DFT results

bare Si(100), with buckled dimers (p(2×2)), surface Si atom (bonded to 3 Si, and to Hf of the adsorbate; 0.2 Å below the adsorbate-free surface's top heavy atom; one of 2 alike) beside the adsorbed product of the step HfCl4 → HfCl3* + Cl*, coverage 0.85 per nm²; PBEsol ΔSCF on r2SCAN+rVV10 geometries (remark: its lab check passed, but had no case like this; the product may have lower forms); core-level Si 2p3/2 binding energy (from the vacuum level of the adsorbate-free surface, calibrated to one measured line) 103.87 eV; core-level Si 2p3/2 binding-energy shift (relative to the substrate's own line) -0.47 eV